First-principles data

[PBEsol+DMFT] RhAl [P213]: largest lasting moment of a d shell in the paramagnet = 0.027 μB, largest instantaneous moment of a d shell = 1.124 μB